First-principles data

formula; system; functional; result
insertion channel of the gas-phase SiCl₂ + Ta(CH₃)₃Cl₂ reaction leading to Ta(SiCl₃)(CH₃)₃Cl; -; ωB97X-D3(BJ); "Ta–Cl distance in the product (broken bond) 3.98 Å; Mayer bond order of the broken Ta-Cl bond in the product 0.03; r(Ta–Si) for the bond formed in the product 2.67 Å; Mayer bond order (MBO) of the newly formed Ta–Si bond in the product 0.83; r(Si–Cl) for the bond formed in the product 2.07 Å; Mayer bond order (MBO) of the newly formed Si–Cl bond in the product 1.13"
gas-phase reaction Ta(CH₃)Cl₄ + HCl → TaCl₅ + CH₄; -; ωB97X-D3(BJ); "interatomic distance R(Ta-Cl) of the newly created bond in the first product 2.27 Å; Mayer bond order (MBO) of the newly formed Ta–Cl bond in the first product 1.22; Hirshfeld partial charge on the Ta atom of the first product 0.61 e; new H–C bond length in the second product 1.10 Å; Mayer bond order (MBO) of the newly formed H–C bond in the second product 1.00"
transition state for the gas-phase protolysis reaction TaCl₄F + HF → TaCl₃F₂ + HCl; singlet PES; ωB97X-D3(BJ); "Ta-Cl distance (breaking bond) 2.59 Å; Ta-Cl Mayer bond order (breaking bond) 0.56; H-F distance (breaking bond) 1.20 Å; H-F Mayer bond order (breaking bond) 0.38; Ta-F distance (forming bond) 2.09 Å; Ta–F Mayer bond order (forming bond) 0.54"
the reactant complex of the gas-phase insertion Ta(CH3)3Cl2 + GeH2 → Ta(GeH2Cl)(CH3)3Cl; singlet; ωB97X-D3(BJ); "Ta–Cl distance (bond broken in the reaction) 2.32 Å; tantalum-chlorine bond order from Mayer analysis for the bond that the reaction breaks 1.14; Ta-Ge bond distance (bond that forms during the reaction) 2.76 Å; Mayer bond order (MBO) of the Ta–Ge bond created during the reaction 0.54; Ge-Cl bond distance (bond that forms during the reaction) 3.94 Å; Mayer bond order (MBO) of the Ge–Cl bond created during the reaction 0.00"